r2SCAN meta-GGA gives HfMgN₂ (I4₁/amd) a density of 8.662 g/cm³, a mean distance to the nearest neighbour of 2.190 Å, a lattice constant a of 4.406 Å, a lattice constant c of 9.118 Å and a shortest distance from Mg to another atom of 2.205 Å.
HSE06 hybrid DFT predicts that Rh₄ZrMg₃ (P4/mmm) (remark: doubtful: it includes the strain energy of another functional's geometry) has an energy of formation of -0.87 eV/atom.
HSE06 hybrid DFT gives HfSeH₂ (R3m) (-1.5% equibiaxial strain in (0001)) (remark: without LO-TO splitting) a top optical phonon of 1487 cm-1.
PET-OMat-S+D3(BJ) (machine-learned potential) predicts that rock-salt CaO (Fm-3m) (-1.5% uniaxial strain along [110]) has a lowest optical phonon at the zone centre (negative if imaginary) of 266.7 cm⁻¹.